Computed values

Ca2PF (Pmmn) (+3% biaxial strain in the (001) plane) was studied in HSE06 hybrid DFT, where its theoretical band gap equals 2.1 eV.
ZrCu₂Sn (P6₃/mmc) was studied in r2SCAN meta-GGA, where its a equals 4.294 Å, its unit-cell parameter c equals 8.438 Å, its calculated density equals 8.309 g/cm3 and its mean nearest-neighbour distance equals 2.591 Å.